First-principles data

When Ni₅U [F4̄3m, cubic] is calculated with PBEsol, the calculated gap between filled and empty levels is 0.000 eV.

When Cd_Cu in CuPt₂S₄ [P2/m, monoclinic] (on 1 of 4 sublattice sites) is calculated with LDA, the calculated gap between filled and empty levels is 0.000 eV.

When Cr_Nb in NbAs₂ [C2/m, monoclinic] (Cr doping level: 16.7%) is calculated with r2SCAN, the calculated gap between filled and empty levels is 0.000 eV.

When Ag_Se in trigonal Se (Ag doping level: 3.7%) is calculated with HSE06+D3(BJ) (remark: doubtful: a missing or small moment may come from starting with too little spin, or none), the calculated gap between filled and empty levels is 0.000 eV.

We ran rVV10 on Mo substituting for Se in beta-InSe [P63/mmc] (1 in 16) and found that its calculated gap between filled and empty levels is 0.000 eV.

We ran LDA on Al substituting for Hg (site 1 of 6) in Hg8SeTe7 [Pmm2] (12.5% Al) and found that its calculated gap between filled and empty levels is 0.000 eV.

When neutral Vac_As (site 2 of 4) in In₆PAs₄Sb [P3m1, trigonal] (calculated in a cell of 36 atoms) is calculated with LDA, the calculated gap between filled and empty levels is 0.000 eV.

When F substituting for O in CoB2SnO6 [R-3] (1 in 18) is calculated with LDA, the calculated gap between filled and empty levels is 0.000 eV.

We ran HSE06 on neutral Snᵢ in CaB₁₂Sn [Fm3̄m, cubic] (calculated in a cell of 56 atoms) and found that its calculated gap between filled and empty levels is 0.000 eV.

We ran HISS on Na substituting for Sc in wolframite-type ScNbO4 [P2/c] (1 in 4) and found that its calculated gap between filled and empty levels is 3.333 eV, its net spin moment of the cell is 2 μB and its largest spin moment on one atom is 0.844 μB.

When Si_Ga (site 3 of 7) in Ga₇P₄As₂Sb [R3m, rhombohedral] (on 1 of 21 sublattice sites) is calculated with PBEsol (remark: doubtful: it relaxed to a cell whose proportions differ from the given one's by over 8%), the calculated gap between filled and empty levels is 0.000 eV.

We ran r2SCAN on Sb substituting for S (site 2 of 3) in Cu3PS4 [Pmn21] (12.5% Sb) and found that its calculated gap between filled and empty levels is 0.000 eV.

We ran vdW-DF2 on Cd3HgSe2Te2 [Amm2] and found that its calculated gap between filled and empty levels is 0.000 eV.

We ran PBEsol on Sb_As (site 2 of 6) in In₇PAs₆ [P1, triclinic] (on 1 of 12 sublattice sites) and found that its calculated gap between filled and empty levels is 0.000 eV.

When TiCl₃ [C2/c, monoclinic] is calculated with HSE06+D3(BJ), the calculated gap between filled and empty levels is 1.941 eV and the largest spin moment on one atom is 0.866 μB.

We ran r2SCAN-L on Ga substituting for Ge (site 2 of 2) in Sn2GeSi5 [P3m1] (1 in 6) and found that its calculated gap between filled and empty levels is 0.000 eV.